Simulation summary

We ran r²SCAN on tetragonal (P42/nmc) ZrO2 with Lu on 12.5% of the cation sites and Ta on 12.5% of the cation sites (stress-free, one quasi-random Zr24Lu4Ta4O64 cell) (remark: the same calculation in r2SCAN+rVV10 missed its lab check) and found that its relative energy (polar Pca2_1 phase = 0) is 5.7 meV per formula unit.
When the O atom (of those within 4 Å) whose 1s level changes most at an O vacancy (charge 0) in amorphous In-Ga-Zn oxide (In:Ga:Zn = 1:3:2) is calculated with r2SCAN with half a core hole (remark: such values missed their lab check; a learned potential made the glass), the O K-edge XAS center-of-mass shift vs. the same atom with no defect (avg. of 16 sites) is -0.09 eV, the shift of the intensity-weighted mean energy of the oxygen K-edge absorption from the same atom's defect-free value, minimum over 16 sites is -0.50 eV, the O K-edge XANES centroid shift vs. the same atom without the defect (max of 16 sites) is 0.46 eV, the 1σ(ΔE_centroid) for O K-edge absorption over 16 sites is 0.24 eV, the O K-edge absorption centroid shift relative to the same atom without the defect, averaged over the 4 sites coordinated by 2 Ga and 1 Zn is 0.07 eV and the O K-edge absorption centroid shift relative to the same atom without the defect, averaged over the 3 sites coordinated by 1 Ga and 3 Zn is -0.04 eV.
When C40 TaGe2 (cell and coordinates from the r²SCAN meta-GGA) is calculated with r2SCAN + Boltzmann transport with a constant mean free path (remark: this method missed its lab check), the low-field Hall coefficient R0 for H ∥ a at T = 295 K is 3.63 ×10⁻¹⁰ m³/C, the low-field ordinary Hall coefficient RH at 295 K for B ∥ c is 4.73 ×10⁻¹⁰ m³/C and the low-field ordinary Hall constant at 295 K, averaged over field directions (positive if hole-like) is 3.99 ×10⁻¹⁰ m³/C.
When a C atom (in a molecule with no bond to the surface; bonded to 2 H and 2 C) of intact adsorbed EtCOOH on amorphous SiO2 with a surface OH density of 4.1 nm⁻² (surface coverage 0.69 nm⁻²) is calculated with PBEsol ΔSCF on r2SCAN+rVV10 geometries (remark: its lab check passed, but had no case like this; one small patch, and a learned potential made the glass; the surface is metastable, as it has a lower form), the binding energy Eb of the carbon 1s level with respect to the vacuum level of the surface without adsorbates (calibrated to one measured line) is 290.53 eV.
We ran r²SCAN on an In atom (bonded to 5 O; to 6 O without the defect; 2.47 Å from the defect) at an O vacancy holding one H (charge +1; as H on metal; the missing O was bonded to 4 In; nearest metals In at 2.0 Å, In at 2.3 Å, In at 2.5 Å, In at 2.7 Å and In at 3.6 Å) in amorphous 2:1:1 indium-gallium-zinc oxide (remark: such values missed their lab check, which had only other elements; a learned potential made the glass) and found that its ¹¹⁵In quadrupolar coupling constant C_Q is 344 MHz and its quadrupolar asymmetry is 0.74.
We ran ωB97M-V/SMD//B3LYP-D4 on the fourth intermediate in the aqueous cleavage of the Ge-O bond of Ge(OH)F2-OGe(OH)3 (a cluster model of GeO2) by HF (3 further explicit waters, etchant at 1 mol/L, associative path; at this point: adduct) and found that its Wiberg bond order (WBO) of the germanium–oxygen bond to the leaving group is 0.29, its IAO charge on the central Ge atom is 1.81 e and its intrinsic atomic orbital (IAO) charge of the departing oxygen is -0.78 e.
When an O atom (bonded to 1 In, 2 Ga and 1 Zn; 3.51 Å from the defect) at an O vacancy (charge 0; the missing O was bonded to 2 In and 1 Ga; nearest metals In at 1.5 Å, Ga at 1.7 Å, In at 2.5 Å, Zn at 3.2 Å and In at 3.5 Å) in amorphous InGaZnO4 of low density (5.53 g/cm³) is calculated with r²SCAN (remark: such values missed their lab check; a learned potential made the glass), the C_Q(¹⁷O) is -3.60 MHz and the quadrupolar asymmetry is 0.63.
We ran PBE0-D3(BJ) on gaseous AgCl(SMe2) and found that its distance from the central Ag to the ligand Cl atom is 2.280 angstrom, its distance from the central Ag to the ligand S atom is 2.365 angstrom, its intrinsic atomic orbital charge on the central Ag is 0.47 e and its Q_Bader of the central Ag is 0.41 e.
We ran optB88-vdW//rev-vdW-DF2 on the reaction of adsorbed H2 with adsorbed F to give adsorbed HF and adsorbed H on the (100) surface of TiN terminated by both N and Ti (remark: the same calculation in rev-vdW-DF2 missed its lab check; freeing the products takes more than this barrier; DFT didn't follow the whole path; a reactant or product has no intact minimum) and found that its activation energy relative to the separately adsorbed reactants is 1.54 eV.
When wurtzite Al0.67Sc0.33N with Lu on 4.17% of the cation sites (stress-free, one quasi-random Al30Sc16Lu2N48 cell) is calculated with r2SCAN+rVV10, the average Bader charge of Al is 2.49 e, the average Bader charge of Sc is 1.88 e, the average Bader charge of Lu is 1.93 e and the average Bader charge of N is -2.26 e.
We ran r²SCAN on polar orthorhombic (Pca21) Hf0.5Zr0.5O2 with Mn on 9.38% of the cation sites and compensating vacancies on 4.69% of the O sites (stress-free, one quasi-random Zr15Hf14Mn3O61 cell, single domain, axis 1 the long one and 3 along the polarization as counted from fluorite) (remark: not checked against measurements) and found that its piezoelectric charge coefficient (d33) is -1.7 pm/V, its piezoelectric charge coefficient (d31) is 0.4 pm/V, its piezoelectric charge coefficient (d32) is -2.8 pm/V, its piezoelectric charge coefficient (d15) is 1.2 pm/V, its piezoelectric charge coefficient (d24) is 12.2 pm/V and its effective piezoelectric coefficient d33,f of a clamped film along c is -2.54 pm/V.
We ran r2SCAN+rVV10//rev-vdW-DF2 on the reaction TaCl3* → TaCl2* + Cl* on Si-terminated TaSi2(10-12) (remark: the same calculation in rev-vdW-DF2 missed its lab check; the saddle is mainly another motion than the bond's breaking) and found that its transition-state energy relative to the gas-phase reactant is -3.88 eV.
When the reaction CF3COOH → C2O2F3* + H* on a-Si3N4 slab terminated by NH2 (4.3 nm⁻²) and NH (4.3 nm⁻²) (surface cell area 1.16 nm², p = 10 Pa) is calculated with transition-state theory on r2SCAN+rVV10 (remark: this method missed its lab check on sticking probabilities; its edge-sharing tetrahedra may be unusually reactive; no saddle was found; one patch of a glass that a learned potential made; the product can fall back, so it assumes a further step that takes 1 s; the slab has a lower form), the log10 of the site-normalised net rate (s⁻¹) at 150 °C, parallel reactions not considered is 2.6, the log10 of the site-normalised net rate (s⁻¹) at 250 °C, parallel reactions not considered is -0.5, the log10 of the site-normalised net rate (s⁻¹) at 350 °C, parallel reactions not considered is -2.6 and the log10 of the site-normalised net rate (s⁻¹) at 450 °C, parallel reactions not considered is -4.1.
We ran RPBE//rev-vdW-DF2 on *Ni(CH2CHCH2) → *Ni(CH2CHCH) + *H on NiSi2(111) (Si-terminated) (remark: the barrier may be too low, as DFT didn't follow the whole path) and found that its reaction barrier measured from the adsorbed reactant is 1.94 eV.
When the gas-phase abstraction ZrCl4 + SiH3 → ZrCl3 + SiH3Cl is calculated with ωB97M-V//ωB97X-D3(BJ) (remark: this method missed its lab check on activation energies), the activation enthalpy at 298 K relative to the separated reactants on the doublet surface is 11.2 kJ/mol.
We ran DD-r2SCAN on a nitrogen self-interstitial (N_i) in wurtzite GaN (P6_3mc) (minimum-energy configuration at every charge state) (remark: not checked against measurements) and found that its algebraically smallest eigenvalue of Pij, the elastic dipole tensor, in the -1 charge state with EF at the valence-band edge (positive if the crystal expands) is 11.3 eV, its middle principal elastic dipole moment at charge -1, Fermi level at VBM (sign convention: positive expands the crystal) is 12.8 eV and its P_max(q = -1, EF = E_VBM), largest eigenvalue of the elastic dipole tensor (positive = expansion) is 23.8 eV.